DFT results

[DFT (LDA)] monoclinic Mg4Zn4S7Se [#6], neutral V_Zn (site 4 of 4), simulation box of 32 atoms (remark: doubtful: the moment doesn't fit the electron count, so bands are partly filled on this k-mesh): computed max. energy gap near E_F = 1.699 eV, computed occupied-unoccupied gap = 0.000 eV
[r²SCAN+rVV10] rhombohedral Zn7S4Te3 [#160], neutral V_S (site 2 of 4), simulation box of 42 atoms: computed max. energy gap near E_F = 0.398 eV, computed occupied-unoccupied gap = 0.398 eV
[hybrid DFT (HSE06)] orthorhombic CdZn2Te3 [#20]: computed max. energy gap near E_F = 1.884 eV, computed occupied-unoccupied gap = 1.884 eV
[hybrid DFT (HSE06)] stibnite Sb2S3 [Pnma], Pd substituting for Sb (5-fold site), 1 in 16: computed max. energy gap near E_F = 1.183 eV, computed occupied-unoccupied gap = 1.183 eV, net spin magnetic moment per cell = 1 Bohr magnetons, maximum atom-resolved spin moment = 0.339 Bohr magnetons [experiment: undoped Sb2S3 (Pnma): band gap 1.7 eV (0 K)]